According to PBEsol, Pt9MnZr2 in No. 123 has a bulk modulus of 247 GPa.
At the PET-OMat-S (machine-learned potential) level, MnVBaP2 in No. 119 shows a bulk modulus of 56 GPa.
According to PBEsol, BiZnRb in No. 129 has a bulk modulus of 19 GPa.
According to PET-OMat-S (machine-learned potential), PtNi5Ir4 in No. 38 has a bulk modulus of 248 GPa.
According to r2SCAN, Ga2IrHf5 in No. 139 has a bulk modulus of 135 GPa.
According to r2SCAN, ZnHg4SeTe4 in No. 8 (in the Cd4ZnSeTe4 lattice) has a bulk modulus of 45 GPa.
At the r2SCAN level, CuCo4Ti in No. 216 (remark: doubtful) shows a bulk modulus of 177 GPa.
According to r2SCAN, Ti3TaSn2 in P-3m1 has a bulk modulus of 136 GPa.
According to PBEsol, AuAgNa2Se2 in No. 187 has a bulk modulus of 41 GPa.
At the MACE-MPA-0 (machine-learned potential) level, Mg4CdSe3Te2 in No. 8 shows a bulk modulus of 42 GPa.
According to SevenNet-0 (machine-learned potential), ScHf2Mg2 in No. 139 has a bulk modulus of 69 GPa.
At the PBEsol level, CuCoO4 in No. 109 (in the IrCuO4 lattice) shows a bulk modulus of 88 GPa.
According to PBEsol, Li2PbF6 in R3 has a bulk modulus of 31 GPa.
According to PET-MAD-S 1.6 (machine-learned potential), chalcopyrite CdSnAs2 in I-42d has a bulk modulus of 54 GPa.
At the MACE-MPA-0 (machine-learned potential) level, RuP4 in C2221 shows a bulk modulus of 144 GPa.
According to MACE-MPA-0 (machine-learned potential), Ag5Mn in No. 65 has a bulk modulus of 86 GPa.
According to LDA, bismuth selenide iodide in No. 11 (remark: doubtful: it relaxed to a cell whose proportions differ from the given one's by over 8%) has a bulk modulus of 26 GPa.
According to HSE06, CoLiC2O6 in No. 148 has a bulk modulus of 90 GPa.
According to HSE06, VSi in No. 198 has a bulk modulus of 202 GPa.
At the PBEsol level, Zn2Ni4IrCoC2 in No. 139 shows a bulk modulus of 236 GPa.
At the r2SCAN level, Ga2Ir3Ta in No. 123 (P = 5 GPa) shows a bulk modulus of 291 GPa.
According to SevenNet-0 (machine-learned potential), Y3Pt2Ni3 in P-62m has a bulk modulus of 121 GPa.
According to PBEsol, Al2Co8MoTi in No. 156 has a bulk modulus of 227 GPa.
According to PBEsol, ZrSr2O2S2 in No. 139 has a bulk modulus of 90 GPa.